Simulation summary

* orthorhombic Nb8Ge(110) surface (Fmmm), 8.3 Å film: r2SCAN mean distance to the nearest neighbour 2.660 Å, distance between the film's outermost nuclei 7.125 Å, shortest distance between two atoms 2.557 Å
* hexagonal Ti6CoIn2 (P-62m), tin replacing indium, 1 in 6: PET-MAD-S 1.6 (machine-learned potential) substitution energy -0.50 eV
* defect chalcopyrite ZnGa2Se4 (I-4), Cu substituting for Zn, 1 in 5: r2SCAN substitution energy 1.79 eV
* cubic NbIr3 (Pm-3m), antimony replacing iridium, 1 in 24: LDA (remark: doubtful: it includes the strain energy of another functional's geometry) substitution energy 1.76 eV
* rhombohedral SnSb3(10-11) surface (R-3m), 12.3 Å film: r2SCAN (remark: doubtful: the cells may differ in a second way, such as a distortion that only some of them made, so their differences needn't come from the stated change) surface energy 0.33 J/m²
* tetragonal Fe2NiGa(100) surface (I4/mmm), 6.9 Å film: r2SCAN magnetic moment 1.47 μB per atom
* tetragonal CrRhPt14 (P4/mmm), neutral platinum vacancy (site 1 of 5), 32-atom cell: PBEsol mean outward shift of the defect site's first shell of neighbours -0.057 Å, largest shift of a host atom 0.062 Å
* monoclinic Ca2AlBiO6(010) surface (P21/c), 5.6 Å film: MACE-MPA-0+D3(BJ) (machine-learned potential) surface energy 1.15 J/m²
* pyrite-type PdSe2, indium replacing palladium, 1 in 8: PET-OMat-S (machine-learned potential) substitution energy 0.28 eV
* CdSn3Se4 (R-3m): PET-OMAD-S (machine-learned potential) elastic constant C44 29.28 GPa, Poisson's ratio (Hill average) 0.340, longitudinal speed of sound in a polycrystal 3.587 km/s, transverse speed of sound in a polycrystal 1.765 km/s, elastic Debye temperature 201.0 K
* tetragonal HfTa4C5(110) surface (I4/m), 10.0 Å film: PBEsol density of states within about 0.2 eV of the Fermi level 0.371 states/eV per atom
* cubic W3Cr (Fm-3m): SevenNet-l3i5 (machine-learned potential) shear modulus (Hill average) 62.74 GPa, Young's modulus (Hill average) 176.4 GPa, elastic constant C11 362.9 GPa, elastic constant C12 288.8 GPa, elastic constant C44 89.33 GPa, Poisson's ratio (Hill average) 0.406
* cubic CrAsTe(001) surface (P213), 12.5 Å film: HSE06 calculated band gap 0.75 eV
* Mg3Y3RhPd2 (P-62m), (10-10) surface, 19.0 Å film: optPBE-vdW (remark: doubtful: it includes the strain energy of another functional's geometry) surface energy 1.18 J/m²
* AgAlO2, (100)-oriented film, about 11 Å thick, with Cu for the outermost Ag: PBEsol mean distance to the nearest neighbour 1.834 Å, height between the outermost atoms 8.686 Å, distance from a replaced site to the nearest atom of the rest of the film 1.831 Å
* W2SeTe3 (P2/m), sheet, 1 layer: rev-vdW-DF2 (remark: doubtful) ionization energy 4.95 eV